We ran optB88-vdW//rev-vdW-DF2 on chain-C6(ad) → CCCC(ad) + C2(ad) on the Al termination of Al₃Ti(110) (chain-C6: a chain of bare carbon atoms) (remark: the same calculation in rev-vdW-DF2 missed its lab check) and found that its activation barrier from the adsorbed reactant is 0.94 eV.